Simulation summary

Q: What does HSE06 hybrid DFT give for a magnesium–fluorine defect pair (Mg_Si–F_i) in 4H-silicon carbide (4H polytype, charge 0, spin 1/2, on the quasi-cubic site of Si, about Cs symmetry, nucleus: F with 1 C at 1.44 Å and 1 Mg at 1.79 Å, part of the defect, 2.38 Å from the atom with the most spin) (remark: in a test radical the isotropic part was over 25% off the all-electron value)?
A: The a_iso(¹⁹F) is 200 MHz and the ¹⁹F axial hyperfine parameter (A∥ − a_iso)/2 is 28.7 MHz.